Computed values

Au6ZnCu2 (space group P-1) by DFT-PBEsol → energy of formation -0.10 eV/atom
FeB-type titanium monosilicide (space group No. 62), +3.38% shear, axes [100] and [010] by CHGNet 0.3.0 (machine-learned potential) → energy relative to the unstrained cell 3.204 meV/atom, shear stress 2.203 GPa
In₃AlAg₄Sc₄ (space group No. 44) by HISS → calculated band gap 0.00 eV
AlPtNiTi (space group No. 216) by r²SCAN-L → energy of formation -0.78 eV/atom
NiPt (space group R-3m), +0.75% biaxial strain in the (10-10) plane by rev-vdW-DF2 → net moment 0.48 μB/atom; vs expt.: unstrained NiPt (disordered, Fm-3m): saturation moment per atom 0.25 μB (disordered, vibrating sample magnetometer)
Zn2PN3 (space group Cmc21), +2% biaxial strain in the (010) plane by DFT (r2SCAN) → lowest optical phonon at the zone centre (negative if imaginary) 129.0 cm⁻¹, mean electronic relative permittivity 5.082, long-wavelength refractive index (mean over directions) 2.254
YCuTe₂ (space group No. 160) by DFT (LDA) → volume 29.8 Å³/atom
antiperovskite tetracobalt nitride, +3% (111) biaxial strain, out-of-plane dimension fixed by DFT (r2SCAN) → mean distance to the nearest neighbour 2.041 Å, shortest distance from Co to its first shell of neighbours 1.889 Å, longest distance from Co to its first shell of neighbours 2.698 Å
GaIr₃V₂ (space group No. 123) by hybrid DFT (HSE06) → energy of formation -0.61 eV/atom
Al₆TeSe₅ (space group No. 12) by r²SCAN+rVV10 → density of states within about 0.4 eV of the Fermi level 0.364 states/eV per atom
ZrNbAl4 (space group F-43m), -0.5% biaxial strain in the (001) plane by hybrid DFT (HSE06) → calculated band gap 0.00 eV
SrRa₂Br₆ (space group No. 189) by PET-MAD-S 1.6 (machine-learned potential) → elastic constant C44 14.26 GPa, Poisson's ratio (Hill average) 0.324, longitudinal speed of sound in a polycrystal 2.919 km/s, transverse speed of sound in a polycrystal 1.490 km/s, elastic Debye temperature 153.1 K